{"formula": "Sc2BiFeO6", "sg": "Cm", "case": "-1% biaxial strain in the (001) plane", "xc": "DFT (PBE)", "largest local spin magnetic moment μ_spin [μB]": 4.306}
{"formula": "KGdMo2O6", "sg": "P4/mmm", "xc": "r2SCAN meta-GGA", "largest local spin magnetic moment μ_spin [μB]": 6.666}
{"formula": "FeBi2O4", "sg": "P4/ncc", "xc": "PBE+U", "largest local spin magnetic moment μ_spin [μB]": 3.730}
{"formula": "V6ReO12", "sg": "R-3", "xc": "r2SCAN meta-GGA", "largest local spin magnetic moment μ_spin [μB]": 1.740}
{"formula": "spinel ZnCr2S4", "sg": "Fd-3m", "case": "on the lattice of ZnAl2S4", "xc": "HSE06 hybrid DFT", "largest local spin magnetic moment μ_spin [μB]": 3.093}
{"formula": "ordered MnSe0.5Te0.5", "sg": "P-4m2", "case": "on the lattice of Cd2SeTe", "xc": "DFT (PBE)", "largest local spin magnetic moment μ_spin [μB]": 4.297}
{"formula": "EuSrVO4", "sg": "I4mm", "case": "+2% uniaxial strain along [100]", "xc": "LAK", "largest local spin magnetic moment μ_spin [μB]": 6.230}
{"formula": "K2NaMn2O4", "sg": "Fddd", "xc": "r2SCAN meta-GGA", "largest local spin magnetic moment μ_spin [μB]": 4.100}
{"formula": "CuSeO4 (cupric selenate)", "sg": "Cmcm", "case": "-1.5% uniaxial strain along [100]", "xc": "DFT (PBEsol)", "largest local spin magnetic moment μ_spin [μB]": 0.636, "E(ε) − E(0) [meV/atom]": 1.181, "stress along the uniaxial loading direction (positive for tension) [GPa]": -2.032, "measured": "unstrained CuSeO4 (Pnma): ordered moment = 0.9 μB (for Cu, 7.2 K)"}
{"formula": "K2Ti7Mn2O19", "sg": "C2/m", "xc": "PBE+U", "largest local spin magnetic moment μ_spin [μB]": 3.140}
{"formula": "MnCl3 (manganic chloride)", "sg": "R-3", "xc": "DFT-LDA", "largest local spin magnetic moment μ_spin [μB]": 3.945}
{"formula": "K3MnB2O6", "sg": "Pnnm", "xc": "r2SCAN meta-GGA", "largest local spin magnetic moment μ_spin [μB]": 3.680}